Simulation summary

Within LDA, Al2 Ga1 In5 Sb8 in Imm2 is found to have an energy of mixing from Ga3AlSb4 and In3AlSb4 in the Amm2 structure of 3.310 meV/atom.